LiVO₂ in I4₁/amd, tetragonal
functional: r²SCAN
E_f: -2.5 eV/atom

LiCuO₂ in I4₁/amd, tetragonal
functional: r2SCAN+U+rVV10
E_f: -1.2 eV/atom

AlNbO₃ in C2/m, monoclinic
functional: r²SCAN
E_f: -2.9 eV/atom

HgP₄ in R3̄m, rhombohedral
functional: HSE06+D3
E_f: 0.1 eV/atom